First-principles data

| crystal | space group | method | ρ [g/cm3] | mean nearest-neighbour distance [Å] | lattice constant a [Å] | unit cell dimension c [Å] | average distance from the Eu site to its 12 nearest neighbors [Å] |
|---|---|---|---|---|---|---|---|
| Ba2EuSb2 | P-3m1 | GGA-PBEsol | 5.584 | 3.397 | 5.642 | 7.229 | 3.745 |